- Pt2B (space group Fm-3m): PET-OMat-S (machine-learned potential) total energy with respect to the Pnnm structure 32.62 meV/atom